First-principles data

Within DFT (PBEsol), C1 Co3 Cu1 Lu1 (space group P6/mmm, No. 191) is found to have a mean atomic volume of 11 Å³ per atom.
Within vdW-DF-cx, Cu1 Lu1 Te2 (space group R-3m, No. 166) is found to have a theoretical band-gap energy of 0.3 eV.
Al1 Mo4 Ti1 W2 (space group R3m, No. 160) (ordering with R3m symmetry, 75% of pairs unlike) was studied in PET-OMat-S (machine-learned potential), where its mean atomic volume equals 16 Å³ per atom.
Bi1 Sn1 Te3 (space group P-31m, No. 162) was studied in rev-vdW-DF2, where its mean atomic volume equals 36 Å³ per atom.
Ag1 Cu1 Ga2 Se4 (space group C2, No. 5) was studied in DFT (r2SCAN), where its mean atomic volume equals 23 Å³ per atom.
Within DFT (r2SCAN), Cd1 Hf6 Si1 Zn4 (space group Cmmm, No. 65) is found to have a ΔE_f of -0.2 eV/atom.
Within PBEsol+DMFT, Mn1 S6 Ti3 (space group R-3, No. 148) is found to have a largest paramagnetic-state d-shell local moment at long times of 3.342 μ_B and a largest instantaneous d-electron local moment of 3.555 μ_B.
Cr2 Pt3 (space group I4/mmm, No. 139) was studied in DFT (PBEsol), where its ΔE_f equals -0.2 eV/atom.
C3 In1 Lu1 N6 (space group R3, No. 146) was studied in DFT (PBEsol), where its energy at which optical absorption first reaches 10 per micrometre equals 3.307 eV, its reflectance at 589 nm equals 15.25 %, its optical constant n at 589 nm equals 2.281, its optical extinction coefficient at a wavelength of 589 nm equals 0.000, its optical constant n at 193 nm equals 1.831 and its optical extinction coefficient at a wavelength of 193 nm equals 1.235.
Fe1 Te4 Ti2 (space group C2/m, No. 12) was studied in N12, where its mean atomic volume equals 20 Å³ per atom.
Ag2 P2 Se7 (space group C2/m, No. 12) was studied in WC, where its density of states N(E) averaged over approximately E_F ± 0.4 eV equals 0.797 states/eV per atom.
Within DFT (PBEsol), Na1 O2 Sc1 (space group R-3m, No. 166) (fixed NaYbO2 cell) is found to have an electron band mass of 1.44 mₑ.